Simulation summary

crystal	space group	system	functional	volume per atom [Å3/atom]
Ni2O(PO4)	I41/amd	-	r²SCAN	10.3
Sb2S	P-3m1	-	r2SCAN+rVV10	27.4
Ag0.1Cu0.9AlO2	R-3m	random alloy	r²SCAN	10.0
Lu$_{1.792}$Sc$_{0.208}$O$_3$	Ia$\bar{3}$	random alloy	r²SCAN	13.7
Cs10 P4 Pd1 S16	P4$_2$/mmc	-	r2SCAN+rVV10	31.9
Ni$_3$Si$_{0.75}$Fe$_{0.25}$	Pm$\bar{3}$m	random alloy	r²SCAN	10.5
In$_{3.833}$Sc$_{2.167}$WO$_{12}$	R$\bar{3}$	random alloy	r²SCAN	12.0
Au1 Ba6 Rh1	C2/m	-	r2SCAN+rVV10	49.5